DFT results

MoSe6Zr2 in C2/m; DFT (LDA) (remark: not the ground state; doubtful: it includes the strain energy of another functional's geometry); formation energy: -1.0 eV per atom
lithium tetrathioantimonate in I-43m; MACE-MPA-0 (machine-learned potential); formation energy: -0.7 eV per atom
NbTi in R-3m; DFT-r2SCAN (remark: doubtful: it includes the strain energy of another functional's geometry); formation energy: 0.2 eV per atom
ordered SrHf0.5Ti0.5O3 in P4/mmm; DFT-PBEsol; formation energy: -3.4 eV per atom
SrCaTiSnO6 in I-4; SevenNet-0 (machine-learned potential); formation energy: -2.7 eV per atom
MgAlLuO4 in I4mm; MS2 (remark: doubtful: it includes the strain energy of another functional's geometry); formation energy: -2.4 eV per atom
NbMoN2 in P-6m2; DFT-PBEsol; formation energy: -0.9 eV per atom
lithium metagallate in Imma; DFT-PBEsol; formation energy: -2.0 eV per atom